First-principles data

1. Al(CH3COCHCOCH3) on the Rh(100) slab, acac: acetylacetonate: rev-vdW-DF2 (remark: this method missed its lab check) reaction energy to form it from solid aluminum and gaseous CH4, H2O and H2 1.40 eV
2. c-indium oxide, Ga replacing In next to the O self-interstitial, charge +1, spin 1/2, on the In site with 6 O at a mean 2.19 Å, about C1 symmetry, nucleus: O with 3 In at 2.11 to 2.26 Å and 1 Ga at 2.21 Å, 2.61 Å from the atom with the most spin: hybrid DFT (HSE06) a_iso(¹⁷O) -1.68 MHz, ¹⁷O anisotropic hfi parameter (A∥ − a)/2 -4.23 MHz, ¹⁷O CQ -1.99 MHz, EFG asymmetry parameter η 0.26, net unpaired spin inside the atomic Voronoi polyhedron 0.020 electrons, p-projected spin magnetization within the atom's PAW sphere 0.018 electrons